Simulation summary

Y at the Σ11 (332)[1-10] symmetric tilt grain boundary in bcc Mo, one solute atom per 0.93 nm² by RPBE (remark: only its sign in r2SCAN was checked against measurements) -> change in Griffith work of interfacial separation per solute atom (Rice-Wang, negative if embrittling), solute at the energetically preferred site on either fracture surface -1.77 eV
molybdenum at the coincidence-lattice interface between Ru(0001) and the N-terminated (0001) face of WC-type TaN, one solute atom per 1.01 nm², matched at 16:13 surface cells, rotated by 13.9°, TaN strained by 2.2% and 2.2% by r²SCAN (remark: this method missed its lab check; an idealized interface, with no sites tried inside the TaN; the fracture surfaces are metastable) -> Rice-Wang change in cleavage work per impurity atom (negative when embrittling), impurity left on the TaN side of the cleaved interface 0.27 eV, ΔW_sep (solute on the TaN fracture surface) 0.04 J m-2
Hf at the Ru(0001)/TiN(111) coincidence interface with Ti-terminated TiN, one solute atom per 1.01 nm², matched at 16:13 surface cells, rotated by 13.9°, TiN strained by 0.3% and 0.3% by RPBE (remark: the same calculation in r2SCAN missed its lab check; an idealized interface, with no sites tried inside the TiN; the conductor would break within itself first) -> Rice-Wang change in cleavage work per impurity atom (negative when embrittling), impurity left on the TiN side of the cleaved interface 1.97 eV
Rh-site Zn at the [1-10] symmetric tilt Σ3 (111) grain boundary in CsCl-type RhAl, one solute atom per 0.61 nm² by RPBE (remark: not checked against measurements; the fracture surfaces are metastable) -> change in Griffith work of interfacial separation per solute atom (Rice-Wang, negative if embrittling), solute kept at the site where cleavage finds it -0.76 eV